Computed values

Within r2SCAN+rVV10, tetragonal cesium cadmium phosphide CsCd₄P₃ (P4/mmm, #123) (at a temperature of 300 K) is found to have a lattice thermal conductivity of 1.4 W/(m K), an isotopically pure lattice thermal conductivity of 1.4 W/(m K), a lattice thermal conductivity in 100 nm grains of 1.1 W/(m K), a lattice thermal diffusivity of 0.92 mm²/s, an isochoric heat capacity of 1.54 MJ/(m³ K) and a heat capacity weighted anharmonic linewidth percent of frequency of 4.4. Electron transport in orthorhombic calcium tin oxide CaSnO₃ (Imma, #74) was studied in r2SCAN with spin–orbit coupling, where its Seebeck coefficient at 900 K (doping 1e+18 per cm³) equals -515 μV/K, its Seebeck coefficient at 900 K (doping 1e+19 per cm³) equals -318 μV/K and its Seebeck coefficient at 900 K (doping 1e+20 per cm³) equals -141 μV/K. Electron transport in hexagonal zinc indium sulfide Zn₂In₂S₅ (P6₃mc, #186) was studied in HSE06 with spin–orbit coupling, where its Seebeck coefficient at 900 K (doping 1e+18 per cm³) equals -416 μV/K, its Seebeck coefficient at 900 K (doping 1e+19 per cm³) equals -244 μV/K and its Seebeck coefficient at 900 K (doping 1e+20 per cm³) equals -89 μV/K. Within r2SCAN meta-GGA, cubic Zn₄B₆O₁₂S (I4̄3m, #217) is found to have an electron Frohlich coupling of 1.67, an electron polaron binding of 142 meV, an electron polaron mass of 0.70 m_e and a mean longitudinal polar phonon of 83 meV. Within r2SCAN meta-GGA, monoclinic CaP₂N₄ (Cc, #9) (remark: signs depend on the cell's orientation) is found to have a piezoelectric stress coefficient (e31) of -0.80 C/m², a piezoelectric stress coefficient (e32) of -0.33 C/m², a piezoelectric stress coefficient (e33) of 0.47 C/m² and a piezoelectric stress coefficient (e35) of 0.20 C/m². Within r2SCAN+rVV10 and r2SCAN, monoclinic InLaGeS₄ (P2₁, #4) (remark: signs depend on the cell's orientation) is found to have a piezoelectric strain coefficient (d34) of -0.3 pC/N and a piezoelectric strain coefficient (d36) of -7.5 pC/N. monoclinic Sr₃Ge₂P₄ (P2₁/c, #14) was studied in r2SCAN+rVV10, where its vibrational free energy (50 K) equals 35 meV/atom, its vibrational free energy (100 K) equals 31 meV/atom, its vibrational free energy (200 K) equals 14 meV/atom, its vibrational free energy (298 K) equals -14 meV/atom, its vibrational free energy (600 K) equals -142 meV/atom and its vibrational free energy (1000 K) equals -370 meV/atom. Within r2SCAN meta-GGA, tetragonal Sn₂O₅S (P4̄2₁c, #114) is found to have a highest polar longitudinal frequency of 1164 cm-1.